DFT results

At the transition-state theory on r²SCAN+rVV10 (no better than guessing on published processes) level, the initial uptake of bis(cyclopentadienyl)cobalt after the inhibitor acetic acid (100 Pa; a layer with a one-molecule gap in each cell wherever it stays, which leaves SiOCH with none) on bare Cu(111) versus methylated amorphous SiO2 (a model of SiOCH), with 2.8 Si-CH3 and 1.4 OH per nm² (precursor at 10 Pa) (remark: this method missed its lab check on sticking probabilities; first steps on ideal surfaces, not a film's selectivity; one patch of a glass that a learned potential made; the slab may have a lower form; this approach missed its lab check on selectivity; uptake on Cu(111) is rough) shows a log10 of the relative uptake rate on Cu(111) versus SiOCH at 150 °C of -7.2, a log10 of the relative uptake rate on Cu(111) versus SiOCH at 250 °C of -6.0 and a log10 of the relative uptake rate on Cu(111) versus SiOCH at 350 °C of -5.2.